DFT results

Q: What does the Bethe-Salpeter equation (on r²SCAN's bands, from G0W0's gap) give for monoclinic P2O5 (diphosphorus pentoxide) [C2] (gap: G0W0)?
A: The calculated first bright exciton energy (based on the G0W0 gap) is 7.74 eV.

Q: What does r²SCAN+U give for monoclinic NiAsO4 [P21/c] (remark: not an altermagnet)?
A: The spin polarisation of the current along its most favourable direction is 0.00 %, the largest altermagnetic splitting between spin-up and spin-down bands is 0.00 eV and the avg. altermagnetic splitting ΔE_avg is 0.000 eV.

Q: What does r²SCAN+U give for trigonal La7Ti4OsO21 [P-3c1]?
A: The compression modulus is 150 GPa.

Q: What does DFT (r2SCAN) give for hexagonal Gd3In5O12 [P-6m2]?
A: The formation energy per atom is -2.3 eV/atom.

Task: estimate the r²SCAN+U result for orthorhombic SrCo2GeO6 [Pnma].
Answer: calculated min. direct gap 2.19 eV

Task: estimate the DFT (r2SCAN) result for AuRuO2 [P-1].
Answer: ρ_calc 10.96 g/cm3, energy relative to the most stable decomposition products 261 meV atom⁻¹, cohesive energy 4.48 eV/atom and DOS at E_F 0.15 per eV per atom

Q: What does DFT (r2SCAN) give for hexagonal FeNiP [P-62m]?
A: The max. atomic moment is 2.63 μB, the saturation magnetic polarisation J_s is 0.00 T, the abs(P(E_F)) is 0.00 % and the energetic preference for ferromagnetism over the lowest-lying alternative ordering is -65 meV per magnetic atom.

Task: estimate the hybrid DFT (HSE06) result for orthorhombic Mn4HTe2Br3 [P2221].
Answer: calculated min. direct gap 1.03 eV

Q: What does DFT (r2SCAN) give for orthorhombic BaCuScS3 [Cmcm]?
A: The energy to release solid elemental sulfur is 1.52 eV per S atom and the mass fraction released as S in the first step is 4.7 %.

Q: What does DFT (r2SCAN) give for AlTi3N5 [Pm]?
A: The formation energy per atom is -1.6 eV/atom.

Q: What does DFT (r2SCAN) give for trigonal LaIr2O6 [P-31m]?
A: The stabilisation energy of spiral magnetic order with respect to the lowest-energy collinear order is 0.0 meV per magnetic atom, the portion of the energy cost of twisting the magnetic order offset by frustrated couplings is 0.00 %, the angular deviation δθ from collinearity for the nearest twisted spin pair in the magnetic spiral is 0.00 ° and the twist rate of the spin spiral is 0 ° per nm.

Q: What does DFT (r2SCAN) give for monoclinic Cu4Si3 [P21/m]?
A: The formation energy per atom is 0.0 eV/atom.

Task: estimate the r²SCAN+rVV10 result for LaNi2Au3Sb4 [R-3m].
Answer: formation energy per atom -0.2 eV/atom

Task: estimate the r²SCAN+rVV10 result for columbite-type zinc metavanadate.
Answer: formation energy per atom -2.4 eV/atom

Task: estimate the DFT (r2SCAN) result for triclinic Sc2Mn7 [P1].
Answer: max. atomic moment 3.74 μB, saturation magnetic polarisation J_s 0.00 T, abs(P(E_F)) 0.00 % and energetic preference for ferromagnetism over the lowest-lying alternative ordering -205.2 meV per magnetic atom

Q: What does DFT (r2SCAN) give for tetragonal KSrGeNbO6 [P4/nmm]?
A: The V/N is 12 Å^3/atom.

Task: estimate the r²SCAN+U result for trigonal NaFeMoO5 [P3m1].
Answer: formation energy per atom -1.9 eV/atom

Task: estimate the diffusion Monte Carlo on cohesion (with LDA's fixed nodes, against r²SCAN) result for LiBO2 [I-42d].
Answer: DMC correction to the cohesive energy 0.01 eV/atom

Task: estimate the DFT (r2SCAN) result for orthorhombic SrCoMnN2 [Cmcm].
Answer: V/N 14 Å^3/atom

Q: What does DFT (r2SCAN) give for monoclinic GeMoO4 [Cc]?
A: The formation energy per atom is -1.9 eV/atom.

Task: estimate the LAK result for orthorhombic Rb3Na2SiP3 [Cmce].
Answer: net spin moment 0.0 μB/atom

Q: What does DFT (r2SCAN) give for tetragonal FeGa2Sn [P4/nmm]?
A: The V/N is 18 Å^3/atom.

Task: estimate the r²SCAN+rVV10 result for trigonal Ga3Bi5 [P-3m1].
Answer: net spin moment 0.0 μB/atom

Q: What does DFT (r2SCAN) give for trigonal NbWCo2 [P-3]?
A: The net spin moment is 0.8 μB/atom.

Task: estimate the DFT (r2SCAN) result for monoclinic Ni7IrTa4Te8 [Cm].
Answer: ρ_calc 9.34 g/cm3, energy relative to the most stable decomposition products 38 meV atom⁻¹, cohesive energy 4.87 eV/atom and DOS at E_F 0.51 per eV per atom

Q: What does DFT (r2SCAN) give for monoclinic CaW2O7 [P21/c] (treated as non-magnetic)?
A: The ρ_calc is 6.67 g/cm3 and the cohesive energy is 6.36 eV/atom.

Q: What does r²SCAN+rVV10 give for SiAs2Se5 [P21/c]?
A: The calculated min. direct gap is 2.09 eV.

Q: What does DFT (r2SCAN) give for orthorhombic Ni9Sn [Cmmm]?
A: The ρ_calc is 9.46 g/cm3, the energy relative to the most stable decomposition products is 38 meV atom⁻¹, the cohesive energy is 4.53 eV/atom and the DOS at E_F is 1.02 per eV per atom.

Q: What does r²SCAN+U+rVV10 give for monoclinic MnFe6Sc4GaO18 [P21/c]?
A: The ρ_calc is 4.74 g/cm3 and the energy relative to the most stable decomposition products is 63 meV atom⁻¹.

Task: estimate the r²SCAN+rVV10 result for monoclinic ScCoBi7 [C2/m].
Answer: V/N 30 Å^3/atom

Task: estimate the DFT (r2SCAN) result for tetragonal FePd6AlB [P4/n].
Answer: compression modulus 179 GPa

Q: What does r²SCAN+U give for NaCrTiO4 [Pnma]?
A: The ρ_calc is 4.33 g/cm3 and the energy relative to the most stable decomposition products is -11 meV atom⁻¹.